Within r2SCAN+rVV10, ScAlRhTa3O6F12 (P3) is found to have a computed band gap of 2.65 eV.

The (10-14) facet of Ti2ScB4C (P63/mmc) was studied in r²SCAN, where its work function equals 3.74 eV.